DFT results

* beta-Ga<sub>2</sub>O<sub>3</sub> (010) (clean surface), surface O atom (bonded to 2 Ga, and to Si of the adsorbate; 0.1 Å above the adsorbate-free surface's top heavy atom; O-Ga 1.87 to 2.11 Å, O-adsorbate Si 1.64 Å) beside reacted SiH(NMe2)3 (split into C4H12N2Si (on Ga and O), H (on Ga) and C2H6N (on Ga)), surface coverage 0.73 nm⁻²: r2SCAN ΔSCF on r2SCAN+rVV10 geometries (remark: its lab check passed, but had no case like this; the surface is metastable, as it has a lower form; other products may be lower) core-level O 1s binding energy (from the vacuum level of the adsorbate-free surface, calibrated to one measured line) 537.78 eV, core-level O 1s binding-energy shift (relative to the substrate's own line) 1.44 eV, initial-state part of the O 1s shift (relative to the substrate's own line) 1.14 eV, final-state (screening) part of the O 1s shift (relative to the substrate's own line) 0.30 eV